binary-encounter-Bethe (BEB) theory on G0W0 levels//ωB97X-D3(BJ) predicts that gaseous OsI (name: osmium monoiodide) (remark: not checked against measurements) has a total electron-impact ionization cross section at the peak of 13.4 Å² and an electron energy at the peak of the ionisation cross section of 56 eV.